Q: What does the study of doping limits (r²SCAN, against HSE06's band edges) give for defect chalcopyrite ZnGa₂Se₄?
A: The Fermi-level limit for hole doping, measured upward from the top of the valence band is 0.68 eV, the EC − EF at the n-type doping limit is 0.45 eV and the max(n-type doping limit below CBM, p-type doping limit above VBM) is 0.68 eV.